First-principles data

| Crystal | Space group | System | Functional | Result |
|---|---|---|---|---|
| Sc2InAl2N5 | No. 166 | -3.6% biaxial strain in the (0001) plane, other dimensions held | PET-MAD-S 1.6 (machine-learned potential) | strain energy per atom 51.56 meV per atom; average in-plane normal stress (+ tensile, − compressive) -24.04 GPa |
| antiperovskite Sr3PbO | No. 221 | +2% biaxial strain in the (110) plane, other dimensions held | GGA-PBEsol | strain energy per atom 7.393 meV per atom; average in-plane normal stress (+ tensile, − compressive) 2.130 GPa |
| InGaN2 | No. 166 | +1.6% biaxial strain in the (10-10) plane | GFN1-xTB (tight binding) | strain energy per atom 4.079 meV per atom; average in-plane normal stress (+ tensile, − compressive) 3.183 GPa |
| 15R-ZnS | R3m | -3% uniaxial strain along [1-100] | PET-OMAD-S (machine-learned potential) | strain energy per atom 5.176 meV per atom; axial stress under uniaxial loading (tensile positive) -2.787 GPa |
| stibnite Sb2S3 | Pnma | +2% uniaxial strain along [001], other dimensions held | rVV10 | strain energy per atom 1.430 meV per atom; axial stress under uniaxial loading (tensile positive) 0.854 GPa |
| hexagonal diamond silicon | No. 194 | -3% biaxial strain in the (10-10) plane | modified Tersoff (force field) | strain energy per atom 26.50 meV per atom; average in-plane normal stress (+ tensile, − compressive) -7.316 GPa |
| RuGa2 | No. 70 | +2% biaxial strain in the (100) plane, other dimensions held | r²SCAN-L | strain energy per atom 10.67 meV per atom; average in-plane normal stress (+ tensile, − compressive) 7.051 GPa |
| Fr2AgGaF6 | No. 225 | -0.75% biaxial strain in the (111) plane | PET-MAD-S 1.6 (machine-learned potential) | strain energy per atom 0.188 meV per atom; average in-plane normal stress (+ tensile, − compressive) -0.410 GPa |